First-principles data

Calculations on tin silicide (Sn5Si7) (P3m1) (+1.6% (10-10) biaxial strain) with GFN1-xTB (tight binding) yield an elastic strain energy of 4.039 meV/atom and an average in-plane stress (tensile positive) of 1.531 GPa.